DFT results

PBEsol predicts that diffusion of the Si self-interstitial along the (103)[010] symmetric tilt grain boundary in C11b WSi2 (remark: not checked against measurements) has a migration barrier in the easiest direction minus the bulk's, plus the segregation energy of -1.11 eV.